Calculated properties

With PET-OMat-S (machine-learned potential), we obtain for CdAlSbSe (R3m) a heat of formation of -0.42 eV/atom.

Calculations on Cu4Ag3In3Sn2 (#160) with optPBE-vdW (remark: doubtful: it includes the strain energy of another functional's geometry) yield a heat of formation of 0.11 eV/atom.